DFT results

Calculations on a scandium tantalate (110) [P2/c]/copper gallium sulfide (110) [I-42d] heterostructure with r2SCAN+rVV10 with HSE06 band edges yield an Ev(ScTaO4) - Ev(CuGaS2) of -3.00 eV and an Ec(ScTaO4) - Ec(CuGaS2) of 0.611 eV. Calculations on Im-3m V(100) on Pnnm RuSb2(101) with r2SCAN+rVV10 with HSE06 band edges (remark: this method failed a lab check: a barrier's change between two metals on one substrate) yield an n-type SBH of 0.384 eV and a p-type SBH of 0.137 eV. Calculations on tantalum nitride (10-10) [P-6m2] deposited on copper(100) [Fm-3m], coincidence cell 2 with r2SCAN+rVV10 yield a work of separation of 1.98 J m⁻², a d_min (film–substrate) of 2.02 angstrom and a contact potential difference Φ(TaN) − Φ(Cu) of 0.990 eV. Calculations on a barium sulfide (100) [Fm-3m]/iron trigallide (001) [P42/mnm] heterostructure with r2SCAN+rVV10 with HSE06 band edges yield an Ev(BaS) - Ev(FeGa3) of -1.68 eV and an Ec(BaS) - Ec(FeGa3) of 0.463 eV. With r2SCAN+rVV10, we obtain for palladium diarsenide (110) [Pa-3] deposited on carbon(110) [Fd-3m] a d_min (film–substrate) of 2.00 angstrom. With r2SCAN+D4, we obtain for the (010) surface of Bi4Se3S3 (Pmc21) a surface energy per unit area of 0.44 J m⁻². With r2SCAN+rVV10, we obtain for mercuric fluoride (111) [Fm-3m] deposited on zinc oxide (0001)B [P63mc], coincidence cell 2 a work of separation of 1.34 J m⁻² and a d_min (film–substrate) of 2.09 angstrom. Calculations on Cmcm ScGe(010) on I4mm BaSrTi2O6(110) [perovskite (100)] with r2SCAN+rVV10 with HSE06 band edges (remark: this method failed a lab check: a barrier's change between two metals on one substrate) yield an n-type SBH of 0.121 eV and a p-type SBH of 3.18 eV. With HSE06 hybrid DFT, we obtain for CuZn2AlSe4 (No. 121) a calculated energy band gap of 2.30 eV. With r2SCAN meta-GGA, we obtain for MgB2O4 (Pbcn) a calculated energy band gap of 5.88 eV. With r2SCAN meta-GGA, we obtain for ScPdSn (No. 190) a magnetic moment per atom of 0.00 μB per atom. Calculations on a potassium chloride (100) [Fm-3m]/silver metasilicate (001) [P212121] heterostructure, coincidence cell 2 with r2SCAN+rVV10 with HSE06 band edges yield an Ev(KCl) - Ev(Ag2SiO3) of -1.71 eV and an Ec(KCl) - Ec(Ag2SiO3) of 2.86 eV.